DFT results

crystal	space group	system	method	remark	isotropic ¹⁷⁷Hf hyperfine coupling a [MHz]	axial ¹⁷⁷Hf hyperfine coupling b (A∥ = a + 2b) [MHz]
o-HfO₂	Pca2₁, #29	point defect Al_Hf, charge 0, spin 1/2, about C1 symmetry, nucleus: Hf with 7 O at 2.04 to 2.27 Å, 3.69 Å from the atom with the most spin	hybrid DFT (HSE06)	a lower, rearranged state exists; the electron may be partly the host's own; the isotropic part lacks core polarization	-3.93	0.11